Crystal, Symmetry, System, Functional, Result
titanium trichloride, #2, kelvin: 600, "PBEsol+DMFT on the frontier bands at 600 K, paramagnetic", paramagnet's gap by DMFT on the frontier bands 3.0 eV; paramagnet's lasting local moment along one axis by DMFT on the frontier bands 1 μB; instantaneous local moment along one axis by DMFT on the frontier bands 1 μB
UPd2Ga3, #191, -, DFT-r2SCAN, formation energy -0.60 eV/atom
Tl2HgO2, C2221, -, r2SCAN+rVV10, bulk modulus 29 GPa
K2Fe3CuAs4, #72, -, r2SCAN+rVV10, largest atomic moment 2.93 μB; magnetisation 0.17 T; size of the spin polarisation at Fermi level 97 %; lead of parallel spins over the best other order -289 meV per magnetic atom
MnVO4, C2/c, -, r2SCAN+U+rVV10, volume 11.9 Å³/atom
Li4HgNiO4, #166, -, DFT-r2SCAN, magnetic moment 0.00 μB/atom
GdCuZn, #62, -, DFT-PBE, bulk modulus 69 GPa
Y6CoTe2, #189, -, DFT-PBE, magnetic moment 0.00 μB/atom